PET-OMAD-S (machine-learned potential) run on MoPt3Pd3 (space group P63/m), (0001) surface, 9.0 Å film finished: γ_surf = 1.8 J m⁻²
HSE06 hybrid DFT run on Mg8AuAl2 (space group Immm), (001)-oriented surface, 7.1 Å film (remark: doubtful: it includes the strain energy of another functional's geometry) finished: γ_surf = 0.8 J m⁻²
r2SCAN meta-GGA run on CrRh3 (space group Pm-3m), (111)-oriented surface, 4.3 Å film (remark: doubtful) finished: γ_surf = 2.2 J m⁻²
HSE06 hybrid DFT run on Nb2MoGe6 (space group C222), (001) surface, 6.7 Å film (remark: doubtful: it includes the strain energy of another functional's geometry) finished: γ_surf = 2.0 J m⁻²